First-principles data

SrIr2B2 in Fddd, orthorhombic, crystal structure from r²SCAN, cell edges a, b, c in order of increasing length by HSE06 => areal ballistic conductance for transport normal to the (001) plane 0.0839 ×10¹⁵ S/m², areal ballistic conductance for transport normal to the (100) plane 0.136 ×10¹⁵ S/m², areal ballistic conductance for transport normal to the (010) plane 0.171 ×10¹⁵ S/m², areal ballistic conductance for transport normal to the (110) plane 0.149 ×10¹⁵ S/m², areal ballistic conductance for transport normal to the (101) plane 0.136 ×10¹⁵ S/m², areal ballistic conductance for transport normal to the (011) plane 0.149 ×10¹⁵ S/m²
monoclinic hafnium oxide, Hf-site W, lowest-energy structure taken separately for each charge by r2SCAN (remark: not checked against measurements) => relaxation volume of the defect with charge 0 -2.4 Å3
outward migration of hydrogen at Cu(111), 2.0 × 10¹⁴ H atoms/cm², migration from the most favorable site 2.15–4.3 Å deep to the most favorable one no deeper than 2.15 Å by BEEF-vdW on rescaled rev-vdW-DF2 geometries => overall classical barrier height (ZPE excluded) 0.31 eV
gas-phase dissociation SiCl3(OiPr) → SiCl3 + OiPr by ωB97M-V//ωB97X-D3(BJ) (remark: not checked against measurements) => energy required to break the bond at T = 0 K 5.15 eV
HfZrO4 in P21, Cr on Hf's site, an ordered alloy by HSE06 (remark: less sure for a partly filled d or f shell; the host's gap may be too narrow; this method missed its lab check) => E(2+/+) - E_VBM 0.32 eV, E_CBM - E(2+/+) 5.43 eV, E(+/0) - E_VBM 1.09 eV, E_CBM - E(+/0) 4.66 eV, E(0/−) - E_VBM 1.66 eV, E_CBM - E(0/−) 4.09 eV
gas-phase addition reaction of MoO2Br2 with SiH4 giving Mo(SiH3O)(OH)Br2 by ωB97X-D3(BJ) => activation entropy at 298 K and 1 bar relative to the separated reactants on the singlet surface -147.3 J/(mol K), ZPE contribution to ΔH‡ relative to the separated reactants on the singlet surface -0.3 kJ mol⁻¹
gaseous MgH(vinyl), name: hydrido(vinyl)magnesium by ωB97X-D3(BJ) => Mg–H distance (center to ligand) 1.701 Å, Mg–C distance (center to ligand) 2.069 Å, θ_C-Mg-H 178 deg
silicon in Fd-3m, cubic, Si PKA, single 13.1 eV recoil along [-0.46 -1 -0.53] in a 144-atom cell at 0 K, 4-fold Si coordination, launched 60° from the vector to a bonded neighbour, initial line of flight passing 0.8 Å from the Si atom 4.4 Å ahead by r²SCAN molecular dynamics (remark: from the last frame, without relaxing) => final number of silicon vacancies (V_Si) 1, final N_int + N_off-site + N_antisite 1, number of atoms that replaced another atom of the same element 1, final PKA distance d_final from its starting site 4.9 Å
amorphous In-Ga-Zn-O (In:Ga:Zn = 1:1:4), H atom (of a hydroxyl; nearest O at 0.981 and 1.89 Å; its O has Ga at 1.90 Å (which has 4 O), Zn at 2.04 Å (4 O)) at interstitial H (charge +1; as a hydroxyl; nearest metals Ga at 2.4 Å, Zn at 2.6 Å, In at 2.6 Å, Ga at 3.1 Å and Ga at 3.5 Å) by r2SCAN (remark: such values missed their lab check, which had only other elements; a learned potential made the glass) => ²H quadrupolar coupling constant (C_Q) 0.246 MHz, quadrupolar asymmetry 0.04
reaction Zn(hfac)* → Zn* + hfac* on Ru(0001), hfac: hexafluoroacetylacetonate by r²SCAN+rVV10//rev-vdW-DF2 (remark: the same calculation in rev-vdW-DF2 missed its lab check; the saddle has no imaginary mode on a rigid slab; an earlier saddle may be higher) => activation energy from the adsorbed reactant 0.24 eV
the gas-phase oxidative addition Mo(CO)5 + CH3OH → MoH(CH3O)(CO)5 by ωB97X-D3(BJ) => ΔrS(298 K, 1 bar) -148.2 J/(mol K), ΣZPE(products) − ΣZPE(reactants) -7.6 kJ mol⁻¹
m-ZrO2 (space group P21/c) with substitutional V at 12.5% of cation sites and N at 6.25% of anion sites, σ = 0, single SQS configuration, Zr28V4O60N4 by HSE06 (remark: not checked against measurements) => shortest pseudocubic lattice parameter 5.125 Å, middle pseudocubic lattice parameter 5.136 Å, largest of the three pseudocubic cell lengths 5.356 Å